Crystal  Symmetry  Case  Method  Remark  Result
monoclinic MoVSe₄  No. 6  2D form, 2L  r2SCAN  -  density of states within about 0.2 eV of the Fermi level 0.596 states/eV per atom
ZrAgZn2  Fm-3m  (110) surface, 9.0 Å film  HSE06  -  density of states within about 0.2 eV of the Fermi level 0.390 states/eV per atom
trigonal ordered Zr₀.₅Ti₀.₅N  No. 164  (10-10) surface plane, film 9.0 angstroms in thickness  r2SCAN  -  density of states within about 0.2 eV of the Fermi level 0.395 states/eV per atom
rhombohedral Fe₄Ni  No. 166  -  r²SCAN-L  -  density of states within about 0.2 eV of the Fermi level 0.994 states/eV per atom; spin polarisation near the Fermi level -71.08 %; largest spin moment on one atom 2.713 μB
rhombohedral LaNiO₃  -  -  r2SCAN  -  density of states within about 0.2 eV of the Fermi level 0.297 states/eV per atom
tetragonal ordered Hf₀.₆Zr₀.₄C  No. 139  (110) surface plane, film 4.6 angstroms in thickness  r2SCAN  -  density of states within about 0.2 eV of the Fermi level 0.089 states/eV per atom
orthorhombic Zr₃Fe  No. 63  (100) surface plane, film 8.1 angstroms in thickness  HSEsol  doubtful: the run may have ended in a false, metastable or unconverged electronic or spin state  density of states within about 0.2 eV of the Fermi level 0.706 states/eV per atom; spin polarisation near the Fermi level -1.92 %
monoclinic Hf₃Se₄  No. 12  (010) surface plane, film 8.9 angstroms in thickness  PBEsol  -  density of states within about 0.2 eV of the Fermi level 0.597 states/eV per atom
RuB  I41md  (110) surface, 9.0 Å film  WC  -  density of states within about 0.2 eV of the Fermi level 0.765 states/eV per atom
trigonal CoAuAgSn₂  No. 156  (11-20) surface plane, film 6.5 angstroms in thickness  HSE06  -  density of states within about 0.2 eV of the Fermi level 0.350 states/eV per atom; spin polarisation near the Fermi level -7.57 %; largest spin moment on one atom 1.970 μB
tetragonal Ti₄NbCo₅  No. 123  (101) surface plane, film 11.4 angstroms in thickness  PBEsol  doubtful  density of states within about 0.2 eV of the Fermi level 0.953 states/eV per atom; largest spin moment on one atom 0.731 μB
hexagonal CaCuSb  No. 194  -  HSE03+SOC  -  density of states within about 0.2 eV of the Fermi level 0.093 states/eV per atom